Computed values

Formula; System; Functional; Remark; Minimum Ir–O bond length [Å]; max. Ir-O bond distance [Å]
bare IrO2(110); "surface Ir atom (bonded to 5 O; 1.3 Å below the surface's top heavy atom; one of 6 alike)"; r2SCAN+rVV10; the thin slab distorts; 1.93; 2.00